We ran HSE06+SOC on Fr2MoOCl5 (I4mm, tetragonal) and found that its computed widest gap near the Fermi level is 2.709 eV, its computed gap between filled and empty levels is 2.709 eV, its largest spin moment on one atom is 0.903 μB and its largest orbital moment on one atom, in size is 0.043 μB.
We ran DFT-r2SCAN on Cs2InBr5 (I4mm, tetragonal) and found that its density is 3.849 g/cm³, its mean distance to the nearest neighbour is 2.912 Å, its lattice constant a is 8.083 Å, its lattice constant c is 10.30 Å and its mean distance from Br to its nearest neighbour is 2.627 Å.
We ran r2SCAN+SOC on a neutral tungsten monovacancy (VW) (site 3 of 3) in NbW6Mo (P4/mmm, tetragonal) (simulation box of 32 atoms) and found that its density of states within about 0.4 eV of the Fermi level is 0.462 states/eV per atom.
When a (100)-oriented surface of AuCu (I41/amd, tetragonal) (11.3 Å thick film) is calculated with PET-OMAD-S (machine-learned potential), the surface energy is 1.46 J/m2.
We ran PET-OMAD-S (machine-learned potential) on Sc2Hf3N4 (P-3m1, trigonal) and found that its volume is 12.5 Å³/atom.
When a neutral niobium monovacancy (VNb) (site 5 of 7) in Nb13Rh3 (Amm2, orthorhombic) (simulation box of 32 atoms) is calculated with DFT-r2SCAN, the density of states within about 0.4 eV of the Fermi level is 0.866 states/eV per atom.
When a substitutional germanium impurity at the gallium site (GeGa) in HfFeCoGa (F-43m, cubic) (1/8 substitution) is calculated with DFT-r2SCAN, the density of states within about 0.4 eV of the Fermi level is 0.532 states/eV per atom.
We ran PBEsol+D3(BJ) on a substitutional antimony impurity at the magnesium site (SbMg) in BaMgSiS4 (P21/m, monoclinic) (1/4 substitution) and found that its net spin moment of the cell is 1 μB and its largest spin moment on one atom is 0.302 μB.
We ran HSE03 on a (100)-oriented surface of Ag4Al3 (Immm, orthorhombic) (4.6 Å thick film) and found that its computed band gap is 0.00 eV.
We ran DFT-PBEsol on a (100)-oriented surface of CeCu2Si2 (I4/mmm, tetragonal) (6.0 Å thick film) and found that its surface energy is 1.85 J/m2.
When Zr4RuAlC2 (P-6m2, hexagonal) is calculated with DFT (LDA), the density of states within about 0.2 eV of the Fermi level is 0.627 states/eV per atom.
We ran DFT-r2SCAN on a (101)-oriented surface of Mg2GeSe4 (I-42m, tetragonal) (15.7 Å thick film) and found that its surface energy is 0.35 J/m2.
We ran DFT-r2SCAN on InGa4AlP4Sb2 (Cm) and found that its density is 4.554 g/cm³, its mean distance to the nearest neighbour is 2.427 Å, its lattice constant a is 21.13 Å, its lattice constant b is 4.076 Å, its lattice constant c is 7.071 Å and its β of the conventional cell is 109.4 °.
When a substitutional iodine impurity at the selenium site (ISe) (next to 6 Pb) in MgPb2Se3 (P-3m1, trigonal) (1/12 substitution) is calculated with DFT-r2SCAN (remark: doubtful), the substitution energy is 1.18 eV.
We ran DFT-r2SCAN on IrNiSi4 (R-3m, rhombohedral) and found that its lattice constant a is 3.917 Å, its lattice constant c is 19.22 Å, its density is 7.087 g/cm³, its mean distance to the nearest neighbour is 2.362 Å and its shortest distance between two atoms is 2.329 Å.
When a substitutional lithium impurity at the nickel site (LiNi) in Cu3Au-type MnNi3 (1/24 substitution) is calculated with DFT-HSE06, the density of states within about 0.4 eV of the Fermi level is 0.299 states/eV per atom, the spin polarisation near the Fermi level is -32.17 %, the net spin moment of the cell is 46.99 μB and the largest spin moment on one atom is 3.974 μB.